With PET-MAD-S 1.6 (machine-learned potential), we obtain for ILaS4Sc2 [P4/mmm] (in the LaSc2S4Br lattice) a compression modulus of 58 GPa.
With SevenNet-l3i5+D3(BJ) (machine-learned potential), we obtain for Al5AsP4 [R3m] a compression modulus of 92 GPa.
Calculations on IrO8RuTi2 [Cmm2] with SevenNet-0 (machine-learned potential) yield a compression modulus of 222 GPa.
With GGA-PBEsol, we obtain for C2MoSi [P6_3mc] a compression modulus of 224 GPa.